DFT results

- Sr3(BO3)2 [R-3c]: the study of doping limits (r²SCAN+rVV10, against HSE06's band edges) n-type doping limit below the conduction band minimum 0.77 eV, p-type Fermi-level pinning energy above the valence-band maximum 0.42 eV, lower of the two doping limits, each measured into the gap from its band edge 0.42 eV